Calculated properties

Formula & Theory & Total (electronic + ionic) dielectric constant \\
\hline
ordered scheelite-type bismuth iron molybdate & PBE & 31.9 \\